We ran optB86b-vdW on a 5-layer stack of WSe2 in AbA BcB CbC AcA CaC stacking (sites lettered from the bottom, anions in capitals) (remark: not checked against measurements) and found that its difference in mean electrostatic potential at the atomic sites (layer 2 minus layer 1, counted from the bottom) is -40.3 mV, its difference in mean electrostatic potential at the atomic sites (layer 3 minus layer 2, counted from the bottom) is 0.0 mV, its difference in mean electrostatic potential at the atomic sites (layer 4 minus layer 3, counted from the bottom) is 49.1 mV and its difference in mean electrostatic potential at the atomic sites (layer 5 minus layer 4, counted from the bottom) is -8.2 mV.
We ran DFT (LDA) on 7L WS₂ (AbA BcB CaC AbA BcB CaC AbA) (site letters run upward through the stack, cations lowercase and anions uppercase) (remark: not checked against measurements) and found that its difference in mean electrostatic potential at the atomic sites (layer 2 minus layer 1, counted from the bottom) is -67.3 mV, its difference in mean electrostatic potential at the atomic sites (layer 3 minus layer 2, counted from the bottom) is -79.1 mV, its difference in mean electrostatic potential at the atomic sites (layer 4 minus layer 3, counted from the bottom) is -78.5 mV, its difference in mean electrostatic potential at the atomic sites (layer 5 minus layer 4, counted from the bottom) is -78.4 mV, its difference in mean electrostatic potential at the atomic sites (layer 6 minus layer 5, counted from the bottom) is -78.6 mV and its difference in mean electrostatic potential at the atomic sites (layer 7 minus layer 6, counted from the bottom) is -91.6 mV.